Computed values

DFT-HSE06 gives an O vacancy near the interface of orthorhombic HfO2(100) on amorphous SiO2 (0.3 Å into the orthorhombic HfO2 from interface 2, at a site bonded to 2 Hf + 1 Si) (remark: one site in one model; this method missed its lab check; includes rebonding) an ε_vert(-2 → -1) − E_VBM(orthorhombic HfO2) of 4.31 eV, a reorganisation energy released in charge state -1 after vertical charge transition from -2 of 1.22 eV and a 1D configuration coordinate offset ΔQ, charge states -1/-2 of 5.6 amu^½ Å.